| compound | symmetry | case | method | remark | d(Cu–Cu) (most elongated Cu–Cu bond, tensile strain ε = 33%) [Å] | d(Cu–Cu) (most elongated Cu–Cu bond, tensile strain ε = 36%) [Å] | d(Cu–Cu) (most elongated Cu–Cu bond, tensile strain ε = 39%) [Å] | d(Cu–Cu) (most elongated Cu–Cu bond, tensile strain ε = 42%) [Å] | d(Cu–Cu) (most elongated Cu–Cu bond, tensile strain ε = 45%) [Å] | d(Cu–Cu) (most elongated Cu–Cu bond, tensile strain ε = 48%) [Å] |
|---|---|---|---|---|---|---|---|---|---|---|
| Cu | Fm-3m | in uniaxial strain normal to (110), lateral lattice held | r2SCAN | past the first instability in r2SCAN | 3.361 | 3.436 | 3.512 | 3.588 | 3.664 | 3.740 |